orthorhombic NaPtIn2 (space group Cmcm, orthorhombic) | r²SCAN | heat of formation: -0.51 eV per atom
NiPS (space group P21/c) | r²SCAN | heat of formation: -0.43 eV per atom
tetragonal Gd2TiPt5Se (space group I4/mmm, tetragonal) | r²SCAN | heat of formation: -1.25 eV per atom
cubic CsCaBr3 | r2SCAN0 | heat of formation: -2.33 eV per atom
IO2 (space group P21/c) | r²SCAN | heat of formation: -0.19 eV per atom
hexagonal RbNa2Zn3As3 (space group P-62m, hexagonal) | r²SCAN | heat of formation: -0.50 eV per atom
orthorhombic MnMoBr5 (space group C2221, orthorhombic) | r2SCAN+U+rVV10 | heat of formation: -0.96 eV per atom
rhombohedral Ca4IrO6 (space group R-3c, rhombohedral) | r²SCAN | heat of formation: -2.60 eV per atom
Li3Mn2Sc3O8 (space group P3m1) | r2SCAN+U | heat of formation: -2.93 eV per atom
RbFe2N2 (space group I4/mmm) | r²SCAN | heat of formation: -0.14 eV per atom
hexagonal Sc2HfO4S (space group P63/mmc, hexagonal) | GGA-PBE | heat of formation: -3.15 eV per atom
trigonal YMgB (space group P-3m1, trigonal) | r²SCAN | heat of formation: -0.29 eV per atom
tetragonal Hf2Ni2PbBi (space group I-42d, tetragonal) | r²SCAN | heat of formation: -0.34 eV per atom
cubic CaZrNi4 (space group F-43m, cubic) | r²SCAN | heat of formation: -0.22 eV per atom
orthorhombic ThOs2SiC (space group Cmcm, orthorhombic) | r²SCAN | heat of formation: -0.58 eV per atom
double perovskite NaCa2IO6 | r²SCAN | heat of formation: -2.02 eV per atom